Relaxed structures from a DFT study of a Ga vacancy near the interface of HfO2 on GaN(0001)

They can include metastable forms and reference structures, such as a clean host or a free molecule. Learned potentials proposed many of the starting structures, and made any amorphous part.

A periodic cell (Ga74H4Hf36N75O73, charge +2, net moment 1 μB), relaxed in r2SCAN:
262
Lattice="11.4785 0 0 -0.4415 11.47 0 0.3635 -0.1144 23.3649" pbc="T T T"
N 6.732 0.426 0.076
N 0.585 1.624 0.123
N 8.917 2.609 0.055
N 5.768 3.399 0.065
N 2.559 4 0.146
N 4.892 6.386 0.129
N 10.273 7.874 0.079
N 0.997 10.271 0.099
N 10.972 4.734 0.154
N 1.858 7.045 0.181
N 7.019 8.63 0.196
N 4.176 9.351 0.2
N 3.662 1 0.304
N 8.022 5.638 0.252
N 9.34 10.941 0.304
Ga 4.364 4.577 0.726
Ga 0.567 8.448 0.69
Ga 8.839 9.082 0.691
Ga 2.805 10.609 0.722
Ga 8.49 0.854 0.783
Ga 5.393 1.637 0.837
Ga 10.706 2.925 0.779
Ga 7.536 3.798 0.773
Ga 1.253 5.285 0.818
Ga 9.841 6.121 0.823
Ga 5.861 10.085 0.816
Ga 2.253 2.219 0.889
Ga 6.651 6.858 0.942
Ga 3.568 7.622 0.908
Ga -0.327 11.41 0.956
N 8.485 0.769 2.747
N 7.583 3.822 2.748
N 4.456 4.574 2.719
N 0.527 8.401 2.698
N 8.905 9.142 2.705
N 2.747 10.682 2.723
N 5.39 1.546 2.775
N 2.28 2.256 2.82
N 10.684 3.004 2.767
N 1.366 5.322 2.775
N 9.788 6.109 2.781
N 6.688 6.859 2.843
N 3.6 7.629 2.832
N 5.856 9.984 2.773
N -0.36 11.428 2.856
Ga 6.726 0.283 3.407
Ga 3.627 0.984 3.387
Ga 0.513 1.755 3.443
Ga 8.912 2.543 3.396
Ga 5.808 3.334 3.383
Ga 2.708 4.058 3.387
Ga 11.091 4.801 3.396
Ga 8.035 5.589 3.425
Ga 4.914 6.329 3.405
Ga 1.806 7.111 3.378
Ga 10.242 7.904 3.368
Ga 7.156 8.672 3.388
Ga 4.085 9.444 3.359
Ga 1 10.15 3.388
Ga 9.327 10.916 3.389
N 3.63 0.992 5.344
N 5.822 3.309 5.346
N 4.09 9.436 5.314
N 6.725 0.25 5.359
N 0.516 1.756 5.389
N 8.912 2.535 5.368
N 2.728 4.051 5.353
N 11.113 4.814 5.371
N 8.033 5.59 5.388
N 4.949 6.339 5.355
N 1.839 7.104 5.353
N 10.245 7.886 5.355
N 7.164 8.644 5.359
N 0.979 10.154 5.354
N 9.347 10.922 5.353
Ga 3.631 7.652 5.871
Ga 8.488 0.741 5.989
Ga 5.396 1.517 5.968
Ga 2.297 2.255 5.964
Ga 10.675 3.036 6.007
Ga 7.582 3.802 5.999
Ga 4.49 4.564 5.973
Ga 1.406 5.312 5.975
Ga 9.804 6.104 5.99
Ga 6.705 6.872 5.987
Ga 0.526 8.38 5.984
Ga 8.92 9.149 6.01
Ga 5.851 9.929 5.971
Ga 2.747 10.676 5.952
Ga 11.119 11.427 5.968
N 3.667 7.679 7.804
N 8.502 0.724 7.949
N 5.409 1.509 7.924
N 2.302 2.229 7.915
N 4.488 4.58 7.938
N 5.872 9.912 7.936
N 2.742 10.656 7.904
N 11.129 11.419 7.931
N 10.688 3.038 7.986
N 7.576 3.799 7.97
N 1.43 5.302 7.975
N 9.801 6.1 7.965
N 6.693 6.872 7.992
N 0.556 8.351 7.994
N 8.939 9.139 7.989
Ga 1.962 7.113 8.413
Ga 3.649 0.96 8.516
Ga 4.901 6.39 8.476
Ga 4.096 9.413 8.502
Ga 0.983 10.166 8.546
Ga 6.728 0.225 8.565
Ga 0.541 1.727 8.553
Ga 8.904 2.507 8.56
Ga 5.787 3.297 8.582
Ga 2.759 3.979 8.571
Ga 11.12 4.836 8.584
Ga 8.024 5.592 8.573
Ga 10.253 7.864 8.619
Ga 7.172 8.647 8.641
Ga 9.383 10.93 8.609
N 2.722 6.499 10.221
N 3.923 6.212 10.328
N 3.687 0.887 10.436
N 4.144 9.557 10.44
N 6.737 0.201 10.512
N 0.534 1.729 10.52
N 8.885 2.498 10.531
N 5.735 3.318 10.537
N 2.751 3.81 10.519
N 8.057 5.564 10.514
N 0.966 10.19 10.504
N 11.144 4.843 10.601
N 10.231 7.848 10.605
N 7.208 8.666 10.622
N 9.41 10.963 10.586
Ga 10.672 3.007 11.049
Ga 7.52 3.782 11.032
Ga 5.408 1.467 11.15
Ga 2.351 2.072 11.097
Ga 1.495 5.093 11.121
Ga 2.739 10.633 11.145
Ga 8.459 0.699 11.166
Ga 11.58 0.026 11.289
Ga 9.808 6.057 11.296
Ga 0.231 8.706 11.316
Ga 8.922 9.26 11.343
Ga 5.846 9.926 11.278
Ga 4.346 4.37 11.469
Ga 7.29 6.99 11.509
O 1.886 5.49 12.791
O 2.501 2.071 12.937
O 10.6 2.821 12.902
O 7.466 3.666 12.874
O 6.149 6.794 12.858
H 8.96 9.279 12.896
O 2.552 10.894 12.915
O 5.405 1.255 12.95
O 8.933 6.412 12.954
O 0.352 0.052 13.134
O 8.335 0.642 13.079
O 0.525 8.607 13.077
O 5.725 9.941 13.101
O 4.698 4.267 13.28
O 3.243 8.122 13.408
Hf 8.813 2.496 13.89
Hf 1.628 7.06 13.894
Hf 0.747 1.97 13.962
Hf 3.928 0.824 14.117
Hf 6.554 5.125 14.103
Hf 5.021 8.1 14.212
Hf 1.265 10.171 14.434
O 11.362 6.002 14.623
Hf 6.913 11.049 14.6
O 4.896 6.204 14.806
O 8.734 4.225 14.948
O 1.531 3.506 14.964
Hf 9.419 6.275 15.002
O 6.765 9.002 14.994
O 1.866 0.839 15.222
O 10.418 1.925 15.347
Hf 3.824 4.497 15.284
O 3.097 10.529 15.262
O 5.666 0.326 15.547
O 7.774 1.789 15.549
O 2.403 5.989 15.479
O 4.08 2.356 15.6
O 1.369 8.32 15.6
O 7.43 6.392 15.651
O 5.892 4.095 15.76
O 11.282 10.225 15.803
O 8.505 10.706 15.874
Hf 0.662 4.877 16.183
O 9.654 7.947 16.233
O 4.227 8.408 16.244
Hf 10.609 0.202 16.659
O 9.942 5.251 16.732
Hf 7.725 8.716 16.701
Hf 6.024 2.13 16.753
Hf 9.285 3.164 16.855
Hf 4.266 10.385 16.909
Hf 2.516 1.959 17.02
O 2.501 4.088 17.092
Hf 2.84 7.201 17.096
O 4.429 5.615 17.171
Hf -0.051 8.619 17.195
O 6.276 10.096 17.211
O 11.318 3.629 17.541
Hf 6.578 5.473 17.477
O 0.689 6.486 17.477
O 0.783 1.211 17.61
O 7.448 3.491 17.572
O 3.488 0.369 17.834
O 9.722 1.515 18.002
O 6.729 7.467 18.01
O 1.927 8.872 18.023
O 4.332 2.678 18.225
O 10.586 10.259 18.163
O 6.107 0.83 18.322
Hf 10.401 5.656 18.731
O 8.408 5.846 18.671
O 8.232 9.46 18.686
Hf 3.632 4.565 18.831
O 4.443 9.832 18.911
O 3.016 6.603 19.072
O 10.53 7.677 19.075
Hf 11.464 2.347 19.189
O 5.703 4.841 19.238
Hf 6.44 10.489 19.217
O 1.902 3.206 19.389
O 10.034 3.821 19.59
Hf 4.364 0.999 19.709
Hf 7.946 7.527 19.785
Hf 2.861 8.947 19.804
Hf 9.685 10.457 19.948
O 11.436 0.583 20.268
O 8.411 0.152 20.406
O 6.497 8.886 20.491
O 2.496 10.745 20.507
O 5.568 2.434 20.722
O 5.805 0.004 20.789
O 1.42 7.933 20.917
O 3.795 4.65 20.982
O 9.899 5.992 20.974
O 9.096 8.725 21.011
O 2.849 1.596 21.149
O 1.183 5.254 21.056
O 4.046 7.887 21.095
O 7.902 3.442 21.232
Hf 6.074 4.366 21.156
O 6.867 6.396 21.175
O 11.227 9.859 21.193
O 11.503 2.852 21.293
Hf 10.896 7.799 21.283
Hf 7.166 1.334 21.502
Hf 1.958 3.401 21.528
Hf 2.667 6.426 21.497
Hf 1.435 -0.019 21.599
Hf 9.91 4.017 21.633
Hf 5.784 7.996 22.089
H 8.248 5.773 22.632
H 3.997 1.005 22.655
H 9.787 10.844 22.655

A periodic cell (Ga74H4Hf36N75O73, charge +2, net moment 1 μB), relaxed in r2SCAN:
262
Lattice="11.4785 0 0 -0.4415 11.47 0 0.3635 -0.1144 23.3649" pbc="T T T"
N 6.727 0.425 0.074
N 8.952 2.611 0.074
N 5.782 3.383 0.085
N 2.571 3.979 0.122
N 10.988 4.734 0.141
N 4.901 6.38 0.123
N 1.843 7.032 0.14
N 10.257 7.881 0.091
N 1.002 10.26 0.1
N 0.575 1.599 0.167
N 7.006 8.638 0.208
N 4.172 9.349 0.218
N 8.019 5.642 0.264
N 9.336 10.933 0.316
N 3.677 0.983 0.368
Ga 4.375 4.571 0.713
Ga 0.563 8.438 0.684
Ga 8.823 9.084 0.702
Ga 2.805 10.599 0.747
Ga 8.491 0.853 0.768
Ga 10.737 2.92 0.797
Ga 7.552 3.792 0.769
Ga 1.267 5.269 0.792
Ga 9.846 6.115 0.81
Ga 5.85 10.086 0.825
Ga 5.403 1.63 0.862
Ga 2.251 2.203 0.887
Ga 6.638 6.863 0.936
Ga 3.566 7.609 0.877
Ga -0.332 11.395 0.969
N 8.482 0.766 2.746
N 4.454 4.572 2.726
N 0.523 8.396 2.699
N 8.897 9.139 2.717
N 5.393 1.542 2.802
N 2.276 2.256 2.83
N 10.688 3.004 2.781
N 7.588 3.816 2.752
N 1.367 5.317 2.763
N 9.791 6.103 2.775
N 3.59 7.621 2.82
N 5.843 9.982 2.792
N 2.737 10.672 2.752
N 6.679 6.857 2.852
N -0.364 11.418 2.873
Ga 6.729 0.279 3.413
Ga 3.623 0.983 3.387
Ga 8.916 2.537 3.396
Ga 5.812 3.335 3.38
Ga 2.703 4.056 3.384
Ga 11.093 4.799 3.396
Ga 8.038 5.585 3.41
Ga 4.902 6.33 3.405
Ga 1.801 7.104 3.371
Ga 10.236 7.896 3.363
Ga 7.148 8.672 3.386
Ga 4.073 9.428 3.364
Ga 0.99 10.142 3.402
Ga 9.322 10.915 3.394
Ga 0.511 1.748 3.45
N 4.069 9.419 5.34
N 6.724 0.243 5.372
N 3.622 0.993 5.352
N 0.508 1.754 5.402
N 8.915 2.527 5.374
N 5.822 3.308 5.352
N 2.715 4.054 5.362
N 11.105 4.81 5.375
N 8.036 5.585 5.377
N 4.928 6.347 5.382
N 1.822 7.104 5.356
N 10.233 7.879 5.352
N 7.154 8.654 5.367
N 0.966 10.154 5.373
N 9.343 10.925 5.361
Ga 6.717 6.87 5.947
Ga 3.59 7.646 5.903
Ga 2.733 10.682 5.949
Ga 8.488 0.738 6.003
Ga 5.39 1.512 5.959
Ga 2.284 2.256 5.968
Ga 10.673 3.036 6.029
Ga 7.593 3.798 5.99
Ga 4.48 4.55 5.954
Ga 1.387 5.317 5.983
Ga 9.801 6.099 6.001
Ga 0.507 8.379 5.991
Ga 8.922 9.152 6.005
Ga 5.829 9.929 5.965
Ga 11.108 11.431 5.988
N 5.404 1.501 7.913
N 2.292 2.248 7.92
N 4.486 4.569 7.947
N 3.6 7.655 7.905
N 2.727 10.68 7.919
N 11.557 -0.039 7.956
N 8.497 0.718 7.968
N 10.689 3.039 8.018
N 7.596 3.794 7.956
N 1.4 5.317 7.979
N 9.792 6.091 7.98
N 6.704 6.873 7.955
N 0.521 8.365 7.981
N 8.933 9.146 7.978
N 5.825 9.917 7.957
Ga 4.924 6.369 8.325
Ga 3.641 0.997 8.523
Ga 5.823 3.277 8.544
Ga 1.856 7.1 8.5
Ga 4.051 9.438 8.512
Ga 6.725 0.238 8.572
Ga 0.543 1.73 8.595
Ga 8.909 2.498 8.593
Ga 2.722 4.011 8.554
Ga 11.107 4.836 8.648
Ga 8.024 5.58 8.581
Ga 10.229 7.861 8.645
Ga 7.167 8.662 8.582
Ga 0.965 10.171 8.553
Ga 9.375 10.923 8.647
N 3.687 0.964 10.448
N 6.742 0.22 10.528
N 5.79 3.289 10.473
N 2.725 3.905 10.483
N 7.943 5.606 10.532
N 7.156 8.669 10.526
N 1.023 10.146 10.492
N 0.557 1.709 10.57
N 8.892 2.486 10.57
N 2.108 6.969 10.606
N 10.294 7.839 10.607
N 9.403 10.914 10.627
N 11.125 4.854 10.672
N 4.408 6.421 10.695
N 3.484 7.292 10.651
Ga 10.686 3.005 11.087
Ga 7.537 3.788 11.078
Ga 2.766 10.703 11.108
Ga 8.486 0.677 11.241
Ga 5.416 1.493 11.178
Ga 2.352 2.156 11.158
Ga 4.412 4.421 11.207
Ga 1.501 5.157 11.202
Ga 6.734 6.956 11.194
Ga 0.587 8.421 11.152
Ga 5.918 9.959 11.221
Ga 9.713 6.106 11.342
Ga 11.172 11.406 11.288
Ga 8.976 9.138 11.352
O 5.232 9.639 12.796
O 10.597 2.81 12.935
O 7.494 3.67 12.925
O 6.281 6.849 12.922
H 8.824 9.158 12.887
O 2.483 11.018 12.854
O 5.352 1.234 12.958
O 2.499 2.325 13.026
O 4.794 4.188 12.985
O 2.068 5.238 12.978
O 0.53 8.578 12.994
O 0.333 0.052 13.135
O 9.166 6.234 13.082
O 8.282 0.635 13.173
O 3.148 7.999 13.427
Hf 8.837 2.516 13.936
Hf 1.505 7.026 13.926
Hf 0.692 1.91 14.025
Hf 6.46 5.118 14.121
Hf 4.973 8.062 14.126
Hf 3.904 0.844 14.185
Hf 3.364 4.364 14.429
Hf 1.258 10.134 14.358
O 4.682 6.023 14.614
O 11.377 5.905 14.704
O 6.717 9.184 14.849
Hf 6.998 11.229 14.902
Hf 9.414 6.186 15.047
O 8.812 4.146 15.077
O 1.861 0.77 15.171
O 1.49 3.399 15.207
O 3.116 10.466 15.165
O 10.46 1.856 15.368
O 3.962 2.55 15.482
O 2.377 5.909 15.472
O 1.367 8.252 15.544
O 5.563 0.481 15.579
O 7.826 1.752 15.647
O 7.38 6.457 15.578
O 6.018 4.123 15.79
O 11.317 10.151 15.784
O 8.598 10.701 15.949
O 9.637 7.938 16.233
O 4.292 8.408 16.162
Hf 0.662 4.922 16.353
Hf 7.723 8.754 16.572
Hf 10.784 0.186 16.707
Hf 5.949 2.272 16.779
O 9.931 5.22 16.87
Hf 4.218 10.43 16.855
Hf 9.298 3.11 16.958
Hf 2.969 7.165 17.005
Hf 2.51 2.225 17.087
O 6.285 10.25 17.067
Hf -0.04 8.579 17.199
O 4.614 5.855 17.304
O 2.407 4.335 17.382
Hf 6.637 5.496 17.451
O 0.862 1.183 17.597
O 7.481 3.479 17.649
O 11.366 3.547 17.583
O 0.629 6.557 17.567
O 3.557 0.526 17.725
O 6.809 7.541 17.923
O 2.003 8.894 17.898
O 9.79 1.42 18.058
O 4.412 2.849 18.131
O 10.661 10.221 18.205
O 6.111 0.923 18.363
O 8.2 9.552 18.624
Hf 3.786 4.761 18.824
O 8.387 5.852 18.791
O 4.454 9.814 18.814
Hf 10.371 5.658 18.853
O 3.062 6.745 19.07
O 10.373 7.69 19.13
Hf 6.404 10.578 19.148
Hf 11.51 2.278 19.214
O 2.114 2.727 19.34
O 5.832 4.887 19.262
O 10.038 3.743 19.609
Hf 4.308 1.135 19.663
Hf 7.926 7.636 19.699
Hf 2.862 8.949 19.714
Hf 9.645 10.488 19.939
O 11.388 0.585 20.335
O 2.384 10.761 20.346
O 8.353 0.173 20.404
O 6.451 8.956 20.445
O 5.712 0.051 20.742
O 5.537 2.511 20.703
O 1.372 5.134 20.716
O 1.351 7.916 20.845
O 3.896 4.716 20.979
O 9.034 8.783 21.022
O 10.061 5.916 21.059
O 4.007 7.935 21.124
Hf 6.139 4.428 21.165
O 6.897 6.478 21.173
O 11.184 9.877 21.219
O 2.953 1.51 21.349
O 11.647 2.888 21.285
O 7.919 3.428 21.264
Hf 10.836 7.854 21.296
Hf 2.12 3.364 21.448
Hf 2.631 6.462 21.425
Hf 7.089 1.343 21.483
Hf 1.447 -0.044 21.607
Hf 9.962 3.947 21.654
Hf 5.794 8.031 22.044
H 8.271 5.772 22.639
H 3.992 0.978 22.715
H 9.8 10.823 22.668

A periodic cell (Ga74H4Hf36N75O73, charge +3), relaxed in r2SCAN:
262
Lattice="11.4785 0 0 -0.4415 11.47 0 0.3635 -0.1144 23.3649" pbc="T T T"
N 6.724 0.422 0.077
N 0.578 1.625 0.122
N 8.908 2.604 0.055
N 5.757 3.398 0.076
N 4.886 6.383 0.143
N 10.267 7.874 0.074
N 0.989 10.272 0.1
N 2.552 3.997 0.159
N 10.966 4.731 0.155
N 1.853 7.045 0.188
N 7.01 8.626 0.204
N 4.167 9.345 0.212
N 3.653 0.996 0.308
N 8.015 5.636 0.254
N 9.332 10.94 0.301
Ga 4.355 4.576 0.731
Ga 0.561 8.448 0.681
Ga 8.832 9.08 0.679
Ga 2.797 10.606 0.719
Ga 8.482 0.85 0.78
Ga 5.385 1.631 0.835
Ga 10.696 2.922 0.773
Ga 7.531 3.793 0.767
Ga 1.245 5.283 0.816
Ga 9.836 6.122 0.813
Ga 5.852 10.082 0.815
Ga 2.247 2.215 0.889
Ga 6.643 6.855 0.945
Ga 3.563 7.618 0.913
Ga -0.335 11.409 0.951
N 8.475 0.762 2.748
N 7.58 3.813 2.744
N 4.452 4.568 2.736
N 0.519 8.401 2.696
N 8.899 9.14 2.696
N 2.742 10.678 2.731
N 5.383 1.535 2.778
N 2.275 2.25 2.824
N 10.678 3 2.766
N 1.359 5.317 2.777
N 9.785 6.105 2.774
N 3.594 7.621 2.849
N 5.845 9.977 2.779
N 6.682 6.852 2.855
N -0.368 11.428 2.853
Ga 6.72 0.273 3.406
Ga 3.62 0.98 3.388
Ga 0.506 1.753 3.439
Ga 8.908 2.534 3.391
Ga 5.81 3.321 3.37
Ga 2.697 4.051 3.379
Ga 11.084 4.795 3.389
Ga 8.038 5.575 3.409
Ga 4.911 6.322 3.407
Ga 1.79 7.106 3.365
Ga 10.232 7.901 3.356
Ga 7.154 8.673 3.372
Ga 4.077 9.439 3.357
Ga 0.991 10.151 3.379
Ga 9.32 10.912 3.382
N 5.83 3.284 5.34
N 1.813 7.098 5.348
N 10.23 7.883 5.342
N 4.078 9.421 5.335
N 9.341 10.919 5.348
N 6.718 0.227 5.369
N 3.623 0.987 5.357
N 0.513 1.759 5.389
N 8.907 2.522 5.367
N 2.72 4.045 5.356
N 11.11 4.808 5.37
N 8.044 5.569 5.374
N 4.948 6.33 5.391
N 7.165 8.648 5.35
N 0.97 10.159 5.351
Ga 3.591 7.637 5.839
Ga 4.491 4.518 5.926
Ga 6.747 6.87 5.933
Ga 2.732 10.674 5.945
Ga 8.483 0.73 5.99
Ga 5.395 1.498 5.968
Ga 2.288 2.252 5.971
Ga 10.666 3.031 6.003
Ga 7.585 3.788 5.998
Ga 1.396 5.307 5.968
Ga 9.807 6.102 5.986
Ga 0.502 8.39 5.966
Ga 8.92 9.15 6.01
Ga 5.847 9.909 5.968
Ga 11.106 11.433 5.958
N 3.613 7.618 7.827
N 11.553 -0.027 7.914
N 5.411 1.482 7.926
N 2.309 2.249 7.936
N 4.516 4.542 7.925
N 2.737 10.64 7.924
N 8.483 0.705 7.953
N 10.678 3.04 7.98
N 7.577 3.783 7.973
N 1.434 5.305 7.993
N 9.806 6.101 7.957
N 6.733 6.86 7.955
N 0.528 8.379 7.958
N 8.929 9.139 7.987
N 5.848 9.859 7.97
Ga 4.951 6.345 8.162
Ga 1.869 7.113 8.413
Ga 4.071 9.378 8.424
Ga 3.648 0.96 8.514
Ga 0.946 10.192 8.548
Ga 6.722 0.188 8.566
Ga 0.531 1.74 8.553
Ga 8.904 2.486 8.568
Ga 5.81 3.257 8.594
Ga 2.784 4.011 8.565
Ga 11.112 4.83 8.585
Ga 8.045 5.568 8.582
Ga 10.244 7.87 8.632
Ga 9.379 10.927 8.618
Ga 7.19 8.615 8.667
N 3.674 0.89 10.433
N 6.704 0.064 10.511
N 0.54 1.774 10.515
N 8.892 2.462 10.537
N 2.851 3.978 10.521
N 8.097 5.536 10.512
N 2.166 7.461 10.532
N 3.432 7.829 10.537
N 0.896 10.275 10.474
N 5.778 3.212 10.55
N 11.199 4.868 10.585
N 10.316 7.873 10.602
N 7.243 8.597 10.633
N 3.819 9.112 10.592
N 9.398 10.96 10.584
Ga 7.555 3.763 11.042
Ga 2.339 2.134 11.058
Ga 10.678 3.037 11.055
Ga 1.555 5.252 11.074
Ga 2.643 10.66 11.126
Ga 8.436 0.65 11.174
Ga 5.425 1.34 11.152
Ga 0.546 8.559 11.166
Ga 11.564 0.03 11.286
Ga 9.863 6.093 11.265
Ga 9.027 9.223 11.346
Ga 5.85 9.774 11.281
Ga 4.404 4.004 11.631
Ga 7.367 6.944 11.585
O 1.896 5.545 12.76
O 2.523 2.143 12.892
O 10.588 2.865 12.903
O 7.452 3.672 12.876
O 8.939 6.45 12.918
O 6.153 6.744 12.876
H 8.939 9.289 12.895
O 2.553 10.926 12.901
O 5.4 1.258 12.954
O 0.569 8.654 13.013
O 0.352 0.11 13.129
O 8.308 0.653 13.08
O 5.652 9.891 13.07
O 4.714 4.197 13.369
O 3.249 8.122 13.454
Hf 0.761 2.023 13.94
Hf 8.808 2.506 13.893
Hf 1.603 7.101 13.893
Hf 3.924 0.825 14.141
Hf 6.564 5.104 14.159
Hf 5.022 8.071 14.231
Hf 1.23 10.187 14.391
O 11.345 6.013 14.604
Hf 6.908 11.061 14.615
O 4.887 6.174 14.819
O 1.546 3.558 14.937
O 8.676 4.253 14.944
Hf 9.41 6.304 14.996
O 6.759 9.024 14.976
O 1.875 0.891 15.196
O 10.411 1.969 15.34
O 3.06 10.54 15.263
Hf 3.803 4.506 15.354
O 5.647 0.322 15.546
O 7.758 1.796 15.547
O 2.386 6.009 15.484
O 4.083 2.358 15.619
O 1.332 8.342 15.591
O 7.42 6.428 15.664
O 5.885 4.104 15.822
O 11.274 10.263 15.786
O 8.488 10.731 15.87
Hf 0.647 4.896 16.173
O 9.642 7.97 16.22
O 4.215 8.402 16.247
Hf 10.596 0.226 16.648
O 9.932 5.27 16.71
Hf 7.698 8.705 16.701
Hf 6.021 2.131 16.773
Hf 9.275 3.184 16.86
Hf 4.241 10.375 16.904
Hf 2.517 1.95 17.03
O 2.481 4.085 17.102
Hf 2.817 7.205 17.109
O 4.401 5.625 17.194
Hf -0.063 8.646 17.182
O 6.26 10.097 17.2
Hf 6.568 5.472 17.509
O 0.676 6.5 17.468
O 0.769 1.234 17.597
O 7.448 3.487 17.597
O 11.303 3.663 17.55
O 3.478 0.363 17.846
O 9.714 1.537 17.997
O 6.706 7.471 18.024
O 1.918 8.884 18.023
O 10.568 10.281 18.146
O 4.317 2.679 18.242
O 6.1 0.83 18.333
Hf 10.397 5.667 18.722
O 8.403 5.856 18.659
O 8.221 9.456 18.678
Hf 3.61 4.564 18.85
O 4.436 9.824 18.907
O 2.989 6.604 19.088
O 10.524 7.69 19.069
Hf 11.451 2.361 19.188
Hf 6.428 10.485 19.212
O 5.687 4.84 19.251
O 1.885 3.221 19.402
O 10.021 3.835 19.59
Hf 4.355 0.999 19.721
Hf 7.943 7.531 19.791
Hf 2.851 8.953 19.809
Hf 9.678 10.463 19.939
O 11.433 0.589 20.256
O 8.405 0.151 20.397
O 6.494 8.889 20.498
O 2.496 10.752 20.513
O 5.56 2.432 20.734
O 5.799 -0.001 20.792
O 1.411 7.944 20.925
O 3.779 4.652 20.994
O 9.88 6.005 20.964
O 9.088 8.736 21.011
O 1.163 5.26 21.071
O 4.037 7.892 21.101
O 2.836 1.604 21.151
O 7.892 3.444 21.239
Hf 6.062 4.361 21.17
O 6.857 6.395 21.179
O 11.219 9.867 21.186
O 11.483 2.852 21.293
Hf 10.887 7.807 21.276
Hf 7.161 1.327 21.498
Hf 1.936 3.404 21.54
Hf 2.653 6.431 21.495
Hf 1.425 -0.012 21.593
Hf 9.896 4.028 21.627
Hf 5.776 7.992 22.085
H 8.234 5.776 22.635
H 3.986 1.001 22.658
H 9.779 10.846 22.652
